crystal  space group  case  method  remark  result
Ru2Ni2Cu  I4/mmm, tetragonal  (110) face, slab thickness = 3.7 Å  BEEF-vdW  -  WF 5.09 eV
ZrAuGe2  P4/mmm  -  GGA-PBEsol  -  DOS near E_F (about ±0.4 eV) 0.442 states/eV per atom
Ta4Au  -  film, in (001) orientation,, ~11 Å thick ({110} of the parent cubic lattice), outermost Ta replaced by V  r²SCAN  -  DOS near E_F (about ±0.2 eV) 1.356 states/eV per atom
SrCuInSe3  P21/m, monoclinic  V_In[0], 24-site supercell, all Δμ = 0 relative to the elemental phases  vdW-DF3-opt2  doubtful: it includes the strain energy of another functional's geometry  defect formation enthalpy ΔH_f 2.92 eV
WMo2CrN4  P3m1, trigonal  Ti_Cr (site 2 of 2), dopant: Ti, 16.7%  r²SCAN  -  DOS near E_F (about ±0.4 eV) 0.448 states/eV per atom
LaRhGeO  P4/nmm, tetragonal  (100) face, slab thickness = 8.2 Å  GAM  doubtful: it includes the strain energy of another functional's geometry  E_surf 1.00 J m-2
TaCo3  I4/mmm  (100) surface, 7.2 Å film  HSE  doubtful: it includes the strain energy of another functional's geometry  E_surf 1.99 J m-2
Sc6Se5S  C2/m, monoclinic  (010) face, slab thickness = 17.1 Å  r2SCAN+D3(BJ)  -  WF 2.99 eV
NpSb  Fm-3m  (001) surface, 18.4 Å film  GGA-PBEsol  -  net magnetization 1.97 Bohr magnetons per atom
ZrAuAl2  P4/mmm, tetragonal  Pd_Au, 1 out of 8  r²SCAN  -  energy of substitution -0.30 eV
Mg2SeTe  R-3m, rhombohedral  (11-20) face, slab thickness = 10.0 Å  DFT-LDA  doubtful: it includes the strain energy of another functional's geometry  E_surf 0.74 J m-2
ThSe2Cl2  C2/m, monoclinic  -  r2SCAN+rVV10  -  electron effective mass 0.45 m_e
ZrTa5Mo6  C2/m, monoclinic  -  r²SCAN  -  DOS near E_F (about ±0.4 eV) 0.906 states/eV per atom
BeB2C2  Pmmn  Al substituting for B (site 3 of 3), 1 in 16  GGA-PBEsol  doubtful: the cell isn't fully relaxed  energy of substitution 3.76 eV
Ta2FeB2  P4/mbm, tetragonal  Ta_Fe[0], supercell size: 30 atoms  GGA-PBEsol  -  DOS near E_F (about ±0.4 eV) 0.451 states/eV per atom; spin polarization ratio near the Fermi energy 29.38 %; total spin magnetic moment of the cell 7.513 μ_B; maximum site-projected spin moment 1.522 μ_B
Ca2IrPdZn  Imm2, orthorhombic  -  r2SCAN-L  -  DOS near E_F (about ±0.2 eV) 0.364 states/eV per atom